Calculated properties

According to DFT (r2SCAN), CaPt3B (P4mm) has a ρ_0λ along c of 12.58 10⁻¹⁶ Ω m².